| crystal | system | method | remark | result |
|---|---|---|---|---|
| hydroxylated monoclinic HfO2(001), with 7.6 bridging OH per nm², then modified (OH replaced by F: 0.9 per nm²) | recoil ejection of Hf from the surface, kick along the outward normal to the Hf atom, which has 5 Hf-O and 1 Hf-F bonds to the surface and lies 1.75 Å below the highest atom, 1.06 nm² cell at 0 K, one trajectory after a recoil of 17.22 eV, the departing fragment being the kicked atoms with any ligands that hung on them, less any that have broken away | r2SCAN molecular dynamics | may be off, as the trajectory didn't conserve energy well | departing fragment's kinetic energy normal to the surface at 135.95 fs 1.30 eV; departing fragment's kinetic energy normal to the surface at 174.29 fs 1.55 eV; departing fragment's kinetic energy normal to the surface at 211.62 fs 1.74 eV; departing fragment's kinetic energy normal to the surface at 248.35 fs 1.46 eV |
| (110) surface of aluminum, initially bare, with 8.9 chlorine atoms added per square nanometer | recoil ejection of AlCl2 from the surface, kick along the outward normal to the group AlCl2 as a whole, which has 2 Al-Cl bonds to the surface and whose Al lies 1.66 Å below the highest atom, 0.90 nm² cell at 0 K, one trajectory after a recoil of 3.123 eV, the departing fragment being the kicked atoms with any ligands that hung on them, less any that have broken away | r2SCAN molecular dynamics | may be off, as the trajectory didn't conserve energy well | departing fragment's kinetic energy normal to the surface at 22.67 fs 2.60 eV; departing fragment's kinetic energy normal to the surface at 45.73 fs 1.64 eV; departing fragment's kinetic energy normal to the surface at 80.79 fs 0.65 eV; departing fragment's kinetic energy normal to the surface at 131.44 fs 0.50 eV; departing fragment's kinetic energy normal to the surface at 174.29 fs 0.86 eV; departing fragment's kinetic energy normal to the surface at 213.25 fs 0.89 eV |